Calculations on the reactant complex of the gas-phase ligand exchange Pt(MeCp)(CH3)3 + Al(CH3)3 → Pt(CH3)4 + Al(MeCp)(CH3)2 (spin-zero state) with ωB97X-D3(BJ) yield a distance between the Pt and C atoms whose bond is broken in the reaction of 2.29 Å, a Mayer bond order of the Pt–C bond broken in the reaction of 1.52, a distance between the Al and C atoms whose bond is broken in the reaction of 1.97 Å, a Mayer bond order of the Al–C bond broken in the reaction of 1.08, a Pt–C separation for the bond created by the reaction of 4.04 Å and a Mayer bond order of the new Pt–C bond made by the reaction of 0.00. With ωB97X-D3(BJ), we obtain for the transition state of the gas-phase silylation Pt(MeCp)(CH3)3 + SiH2Cl2 → Pt(SiHCl2)(MeCp)(CH3)2 + CH4 (reaction step 2 of 2 on the singlet potential energy surface) a distance between the Pt and C atoms whose bond is broken in the reaction of 2.11 Å, a Mayer bond order of the Pt–C bond broken in the reaction of 0.81, a distance between the H and Si atoms whose bond is broken in the reaction of 2.52 Å, a Mayer bond order of the H–Si bond broken in the reaction of 0.06, a Pt–Si separation for the bond created by the reaction of 2.31 Å and a Mayer bond order of the new Pt–Si bond made by the reaction of 0.72.